DFT results

We ran DD-PBE0 on HSE06 geometries on antisite Zn on the Ga sublattice in InGaZnO$_{4}$ (IGZO) (P2/m) (Ga and Zn ordered in rows, charge +1, spin 1, about Cs symmetry, nucleus: In with 6 O at 2.15 to 2.23 Å, 4.66 Å from the atom with the most spin) and found that its ¹¹⁵In nuclear quadrupole coupling constant is 180 MHz and its net unpaired spin inside the atomic Voronoi polyhedron is -0.001 electrons. When Ti at the In position next to the O self-interstitial in bixbyite indium oxide (charge 0, spin 1/2, on the In site with 6 O at a mean 2.19 Å, about C1 symmetry, nucleus: In with 6 O at 2.12 to 2.20 Å, 3.76 Å from the atom with the most spin) is calculated with r2SCAN on HSE06 geometries (remark: this charge is never the stable one), the ¹¹⁵In nuclear quadrupole coupling constant is 117 MHz and the net unpaired spin inside the atomic Voronoi polyhedron is 0.000 electrons.